Simulation summary

PBEsol gives InAlCO in No. 156 ((0001) plane strained biaxially by -1.2%) a volume per atom of 13.5 Å³ per atom.